According to r2SCAN+rVV10, a free-standing (011) slab of polar orthorhombic (Pca21) Hf0.5Zr0.5O2 with 12 cation layers (polar axis along c, alternating Hf and Zr planes, clean surfaces) (remark: not checked against measurements; it may have no barrier to the lower form; only metastable) has an avg. O bond length (O CN = 2, positive polar face) of 2.00 Å, an average Bader charge on O atoms bonded to 2 cations at the positively polarized surface of -1.26 e, an avg. O bond length (O CN = 3, positive polar face) of 2.16 Å and an average Bader charge on O atoms bonded to 3 cations at the positively polarized surface of -1.34 e. According to r2SCAN+rVV10, a free-standing (100) film of 2 cation layers cut from α-PbO2-type (Pbcn) SnO2 (indexed on a 4.7 × 5.7 × 5.2 Å cell, bare) (remark: not checked against measurements) has an average surface M–O_2c bond length of 1.96 Å, a mean Bader charge of 2-coordinate oxygen at the surface of -1.15 e, an average surface M–O_3c bond length of 2.07 Å and a mean Bader charge of 3-coordinate oxygen at the surface of -1.29 e.